Ti₃SiC₂ [P6₃/mmc], vacancy-mediated migration of In, on the Si sublattice, in a pair with one Si vacancy by r²SCAN (remark: this method missed its lab check) → Q at fixed vacancy concentration 0.94 eV
amorphous In-Ga-Zn-O (In:Ga:Zn = 5:1:3), O atom (bonded to 1 In, 1 Ga and 1 Zn; 1.68 Å from the defect) at interstitial H (charge +1; as a hydroxyl; nearest metals Ga at 2.3 Å, In at 2.5 Å, Ga at 2.8 Å, In at 2.9 Å and Zn at 3.0 Å) by r²SCAN (remark: such values missed their lab check; a learned potential made the glass; includes a lasting rearrangement of the glass) → electric quadrupole coupling constant C_Q of the O-17 nucleus 2.94 MHz, quadrupole asymmetry parameter η 0.77
oxidative attack of H₂O₂ on the Si–Si bond of SiH(OH)₂–SiH₃ (a cluster representing silicon) in water, 3 further explicit waters, etchant at 1 mol/L, a second alternative to the lowest path found, multistep oxidation by ωB97M-V/C-PCM//B3LYP-D4 (remark: this method missed its lab check) → free energy of activation ΔG_act (25 °C, max. rise from reactants or any prior minimum) 101.7 kJ mol⁻¹
(001)-oriented polar orthorhombic Hf₀.₅Zr₀.₅O₂ (space group Pca2_1) between short-circuited hafnium-terminated HfN(111) electrodes, 8 cation planes thick, ordered alloy, rock-salt HfN strained to fit the film, abrupt single-domain model, polarization counted from cubic fluorite, polarized from bottom to top, with one O moved from the film's outermost layer into the electrode at the top interface, one per 79 Å², neutral cell by RPBE on r2SCAN+rVV10 geometries (remark: the same calculation in r2SCAN+rVV10 missed its lab check; the electrode is strained by up to 5.3%; the film became distorted at an interface) → energy to transfer that O atom into the electrode 6.41 eV
Al(Me-amd)Cl₂ on the Al-terminated NiAl(100) slab, Me-amd: N,N'-dimethylacetamidinate by rev-vdW-DF2 → d(C–C) in the adsorbate 1.52 Å, maximum Al–Cl bond distance in the adsorbate 2.37 Å
single adatom of Si on a one-layer-thick WS₂ sheet by PBEsol (remark: the same calculation in r2SCAN+rVV10 missed its lab check on barriers; the search for paths was incomplete; a saddle lies slightly off the traced path; assumes that the spin changes freely along the path) → hopping barrier along the easiest diffusion direction 0.217 eV
amorphous In-Ga-Zn-O (In:Ga:Zn = 2:3:1), O atom (neighbours Ga at 1.87 Å (which has 5 O), Ga at 1.92 Å (5 O), Ga at 2.06 Å (5 O), Ga at 2.14 Å (5 O)), quenched, defect-free, sample ID 3, 1 eV broadening applied, energy calibrant: measured ZnO peak by r2SCAN with a full core hole (remark: not checked against measurements; a learned potential made the glass) → cross section at the 1st of 3 maxima in the O K-edge NEXAFS spectrum 1.29 Mb, σ_abs at O K-edge peak 2 of 3 1.00 Mb, oxygen K-edge X-ray absorption cross section at peak 3 of 3 0.93 Mb
zinc blende Al0.67Sc0.33N with Zn on 2.08% of the cation sites and Si on 2.08% of the cation sites, stress-free, one quasi-random Al30Sc16SiZnN48 cell by r2SCAN+rVV10 → Si effective coordination number 4.0, mean Si bond length 1.788 Å, N effective coordination number 3.8, mean N bond length 1.946 Å
RuF5 adsorbed on Ru/Si-terminated CsCl-type RuSi(110) precovered with 7.2 CH3 per nm², surface cell area 0.97 nm² by rev-vdW-DF2 (remark: the surface itself rearranges; the layer rearranges into a higher form than its reference, and a lower one may exist) → net Bader charge of the adsorbate -2.19 e, adsorption-induced work function shift Δφ 0.94 eV, highest-frequency harmonic mode of the adsorbate 593 cm⁻¹
amorphous In-Ga-Zn-O (In:Ga:Zn = 1:2:1), Ga atom (neighbours O at 1.82, 1.82, 1.85 and 1.86 Å; nearest metal Zn at 2.89 Å), no defects, quench #8 by r²SCAN (remark: not checked against measurements; a learned potential made the glass) → initial-state gallium 1s core-electron binding energy minus its mean value in the film without defects -0.30 eV
cubic Y₂O₃, Zn dopant on an Y site, charge 0, spin 1/2, on the Y site with 6 O at a mean 2.28 Å, about C1 symmetry, nucleus: O with 3 Y at 2.26 to 2.37 Å, with the most spin by DD-PBE0 on HSE06 geometries (remark: a lower, rearranged state exists) → ¹⁷O Fermi contact term -43.0 MHz, anisotropic part b of the ¹⁷O hyperfine interaction (A∥ = a_iso + 2b) -124 MHz, ¹⁷O quadrupole coupling constant -15.2 MHz, local spin population from Voronoi analysis 0.848 electrons
amorphous Si₄₄O₆₆ (SiOₓ, x = 1.5), reaction Si-O + H2 → Si-H + H-O of one molecule with one Si-O bond, for a single 1.66 Å bond selected for its low transition-state energy, attacked Si coordinated by 3 O and 1 Si, leaving O by 2 Si, Si–O–Si angle 121° by PBE0-D3(BJ) on r2SCAN+rVV10 geometries (remark: the same calculation in r2SCAN+rVV10 missed its lab check on reaction energies; the glass is a bond-switching model) → reaction energy relative to the gas-phase molecule and the pristine glass (negative = exothermic) 1.09 eV
gas-phase abstraction SiH(N(CH3)2)3 + NH2 → SiH(N(CH2)(CH3))(N(CH3)2)2 + NH3 by transition-state theory with Eckart tunneling on PBE0-D3(BJ)//ωB97X-D3(BJ) → base-10 logarithm of the limiting high-pressure rate constant k_∞ in cm³ molecule⁻¹ s⁻¹ at 100 °C -12.4, base-10 logarithm of the limiting high-pressure rate constant k_∞ in cm³ molecule⁻¹ s⁻¹ at 200 °C -12.5, base-10 logarithm of the limiting high-pressure rate constant k_∞ in cm³ molecule⁻¹ s⁻¹ at 300 °C -12.6, base-10 logarithm of the limiting high-pressure rate constant k_∞ in cm³ molecule⁻¹ s⁻¹ at 400 °C -12.6
surface reaction CF₂_ads → CF_ads + F_ads on single-crystal Rh(100) by rev-vdW-DF2 (remark: not checked against measurements) → reaction energy for separately adsorbed reactants and products -0.89 eV
a-InGaZnO₄ model prepared by cooling at 3 K/ps, O atom (neighbours Ga at 1.93 Å (which has 5 O), Ga at 1.99 Å (5 O), In at 2.26 Å (6 O), In at 2.27 Å (6 O); 1.67 Å from the defect) at an O vacancy (charge +2; the missing O was bonded to 3 Ga; nearest metals Ga at 1.6 Å, Ga at 2.1 Å, Ga at 2.7 Å, Ga at 2.7 Å and In at 3.2 Å) by r2SCAN with half a core hole (remark: such values missed their lab check; a learned potential made the glass; includes a lasting rearrangement of the glass) → O K-edge absorption onset shift relative to the same atom without the defect 0.38 eV, O K-edge absorption centroid shift relative to the same atom without the defect 0.16 eV
exchange reaction BBr₃(g) + SiH₂I₂(g) → BBr₂I(g) + SiH₂BrI(g) by PBE0-D3(BJ)//ωB97X-D3(BJ) (remark: not checked against measurements) → enthalpic barrier at 298 K from infinitely separated reactants along the singlet reaction path 94.6 kJ mol⁻¹
amorphous In-Ga-Zn oxide (In:Ga:Zn = 3:2:1), Ga atom (bonded to 5 O; 3.97 Å from the defect) at an O vacancy (charge 0; the missing O was bonded to 3 In and 1 Ga; nearest metals Ga at 1.6 Å, In at 2.0 Å, In at 2.6 Å, In at 2.6 Å and In at 3.6 Å) by LAK on r2SCAN geometries (remark: such values missed their lab check; a learned potential made the glass) → ⁷¹Ga C_Q -13.9 MHz
Ge+Ce co-substituted Hf₀.₅Zr₀.₅O₂ with the tetragonal P42/nmc structure (cation-site fractions: 3.12% Ge, 3.12% Ce), σ = 0, single SQS configuration, Hf₁₅Zr₁₅GeCeO₆₄ by HSE06 on r2SCAN+rVV10 geometries (remark: the same calculation in r2SCAN+rVV10 missed its lab check) → energy difference from the polar Pca2_1 phase, E − E(Pca2_1) 14.7 meV per formula unit
gaseous OsBr3, name: osmium tribromide by G0W0@ωB97X-D3(BJ)//ωB97X-D3(BJ) (remark: not checked against measurements) → binding energy of occupied level 19 counted down from the HOMO, degenerate levels counted once 14.3 eV, binding energy of occupied level 20 counted down from the HOMO, degenerate levels counted once 24.2 eV, binding energy of occupied level 21 counted down from the HOMO, degenerate levels counted once 24.7 eV
hexagonal GaN, Li dopant on a Ga site complexed with a S dopant on a N site, charge +1, spin 1, about Cs symmetry, nucleus: Ga with 4 N at 1.93 to 1.94 Å, 1.94 Å from the atom with the most spin, mean of 4 alike by PBEsol on HSE06 geometries → nuclear quadrupole coupling constant (NQCC) of gallium-69 8.03 MHz, local spin population from Voronoi analysis -0.002 electrons
m-ZrO₂, Ca dopant on a Zr site, charge -1, spin 1/2, about C1 symmetry, nucleus: Zr with 7 O at 2.05 to 2.26 Å, 4.77 Å from the atom with the most spin by r2SCAN on HSE06 geometries (remark: this charge is never the stable one; the isotropic part lacks core polarization; in a test radical the isotropic part was over 25% off the all-electron value) → anisotropic component (A∥ − A_iso)/2 of the ⁹¹Zr hyperfine tensor -1.08 MHz
short-circuited W(110)/Hf₀.₅Zr₀.₅O₂(001)/W(110) capacitor with a polar Pca2_1 film, 8 cation monolayers, chemically ordered alloy, epitaxially strained bcc W, ideal abrupt monodomain, nonpolar reference cubic fluorite, Ta substituted for the electrode metal in the plane next to the film at the top interface, P pointing toward the bottom, away from the top interface by TASK on r2SCAN+rVV10 geometries (remark: not checked against measurements) → top-interface electron Schottky barrier shift with respect to the unmodified interface -0.24 eV
C [Fd-3m], In on C's site, charge +1, spin 1, about C3v symmetry, nucleus: C with 4 C at 1.51 to 1.55 Å, 2.27 Å from the atom with the most spin, mean of 3 alike by r2SCAN on HSE06 geometries (remark: in a test radical the isotropic part was over 25% off the all-electron value) → isotropic ¹³C hyperfine coupling constant 10.5 MHz, ¹³C anisotropic hyperfine parameter b (A∥ = a + 2b) 2.34 MHz
the reaction PtCl2(CO)2* → PtCl2(CO)* + CO* on Si-terminated PtSi(011) (axes b < a < c) precovered with 5.7 I per nm², 1.58 nm² cell by harmonic transition-state theory on r2SCAN+rVV10//rev-vdW-DF2 (remark: the same calculation in rev-vdW-DF2 missed its lab check on clean surfaces' barriers; the surface itself rearranges; it may split as it lands; the layer rearranges into a higher form than its reference, and a lower one may exist; getting through the layer probably has a higher barrier; only an estimate, as no saddle converged; may be too fast, as any rise to the separated fragments isn't counted) → log10(k_f/s⁻¹) at 200 °C -2.3, log10(k_f/s⁻¹) at 300 °C 0.4, log10(k_f/s⁻¹) at 400 °C 2.3